Calculations on GaVO4 in P2/c with r2SCAN yield a mean distance from Ga to its 6 nearest neighbours of 1.989 Å.
With r2SCAN, we obtain for Ti4GaCuZn6 in P2/c (2 + 2 superlattice) a mean distance from Ga to its 6 nearest neighbours of 2.523 Å and a mean distance from Cu to its 6 nearest neighbours of 2.479 Å.